DFT (r2SCAN) predicts that Ga2InYN4 in I-4, tetragonal ((001) biaxial strain, ε = -3.6%) (remark: without LO-TO splitting) has a highest optical phonon frequency at Γ of 658 cm-1.